Calculated properties

crystal & space group & functional & remark & result \\
\hline
Na6Cu3Ti2SnO12 & C2/m & r2SCAN & without LO-TO splitting & highest zone-center phonon 623 cm⁻¹ \\
Mg3Be2P2S2 & P-3m1, no. 164 & HSE06+D3 & - & magnetic moment 0.00 μB per atom \\